With r²SCAN+rVV10, we obtain for a random solid solution of SnxRh1−xS (x = 0.938) (space group Pnma, No. 62) (remark: The cell didn't keep the structure that is given, since its layers have bonded to each other (one Rh-S contact between them has closed from 3.23 to 2.38 Å), so its values are those of a distorted form) an E_mix of 39.2 meV/atom, an interaction parameter of mixing Ω_mix of 1.337 eV per shared site, a net spin magnetic moment per atom of 0.03 μ_B/atom, a crystal density of 5.22 g/cm³ and an excess volume over the linear Vegard interpolation between end members of -0.6 %.

With r2SCAN, we obtain for a random solid solution of ZrxCr1−xO2 (x = 0.75) (space group P21/c, No. 14) an E_mix of 45.4 meV/atom, an interaction parameter of mixing Ω_mix of 0.727 eV per shared site, a net spin magnetic moment per atom of 0.00 μ_B/atom and an excess volume over the linear Vegard interpolation between end members of 1.8 %.

Calculations on a random alloy of Cd0.25Mn0.75Se (space group P63mc) with r²SCAN+rVV10 yield an E_mix of 3.8 meV/atom, an interaction parameter of mixing Ω_mix of 0.041 eV per shared site and a net spin magnetic moment per atom of 0.00 μ_B/atom.

Calculations on a random solid solution of Sr(RuxSb1−x)2O6 (x = 0.75) (space group P-31m, No. 162) with r2SCAN yield an E_mix of 7.2 meV/atom, an interaction parameter of mixing Ω_mix of 0.173 eV per shared site, a net spin magnetic moment per atom of 0.00 μ_B/atom and an excess volume over the linear Vegard interpolation between end members of 0.2 %.